- shorted capacitor of wurtzite AlN (0001) on Pt(111) and under Ti-ended TiN(111), 8 cation planes thick, fcc Pt and rock-salt TiN strained to fit the film, abrupt single-domain model: TASK on r2SCAN+rVV10 geometries (remark: not checked against measurements; an electrode reconstructed; such voltages were far off in lab checks, mostly with the wrong sign) built-in bias V$_{bi}$ (TE minus BE electron barrier, D = 0) -1.30 V
- a shorted capacitor of wurtzite Al0.67Sc0.33N (0001) between Ti-ended TiN(111) electrodes, 8 cation planes thick, ordered alloy with zigzag chains of the rarer cation, rock-salt TiN strained to fit the film, abrupt single-domain model, with Pt in place of the metal of the electrode's first plane at its top interface: PBEsol on r2SCAN+rVV10 geometries (remark: not checked against measurements; the electrode is strained by up to 5.6%; an electrode reconstructed; such voltages were far off in lab checks, mostly with the wrong sign) built-in bias V$_{bi}$ (TE minus BE electron barrier, D = 0) 0.71 V